Task: estimate the r2SCAN+rVV10 result for Na2SnO2 (P21/c).
Answer: net magnetic moment 0.00 μB per atom

Q: What does r²SCAN give for monoclinic YCH (C2/m)?
A: The net magnetic moment is 0.00 μB per atom.

Task: estimate the r²SCAN result for SrNi5P3 (Cmcm).
Answer: net magnetic moment 0.00 μB per atom

Task: estimate the r2SCAN+rVV10 result for hexagonal Cs2Mo3Sb3 (P-6m2).
Answer: net magnetic moment 0.00 μB per atom

Q: What does r²SCAN give for triclinic B2Cd3Li2S7 (P1)?
A: The net magnetic moment is 0.00 μB per atom.

Task: estimate the r²SCAN result for CaAl2Te4 (I-4).
Answer: net magnetic moment 0.00 μB per atom

Q: What does r²SCAN give for rhombohedral N2ScTa (R-3m)?
A: The net magnetic moment is 0.00 μB per atom.

Task: estimate the rev-vdW-DF2 result for hexagonal F3N (P6_3mc).
Answer: net magnetic moment 0.00 μB per atom

Task: estimate the r2SCAN+rVV10 result for monoclinic I4In2Zn (P2_1).
Answer: net magnetic moment 0.00 μB per atom

Q: What does HSE06 give for Rb2PbO3 (Cmc21)?
A: The net magnetic moment is 0.00 μB per atom.

Task: estimate the r2SCAN+rVV10 result for monoclinic MgRb2S4Si (C2).
Answer: net magnetic moment 0.00 μB per atom

Task: estimate the r²SCAN result for AgLuTe2 (P-421m).
Answer: net magnetic moment 0.00 μB per atom

Task: estimate the GGA-PBEsol result for cubic Ge2Pt (Fm-3m).
Answer: net magnetic moment 0.00 μB per atom

Task: estimate the r²SCAN result for trigonal CuIr4LiPt2 (P3m1).
Answer: net magnetic moment 0.00 μB per atom

Q: What does r²SCAN give for hexagonal Hf2N2S (P6_3/mmc)?
A: The net magnetic moment is 0.00 μB per atom.

Task: estimate the r²SCAN result for monoclinic Ac2BaO5Pt (C2/m).
Answer: net magnetic moment 0.00 μB per atom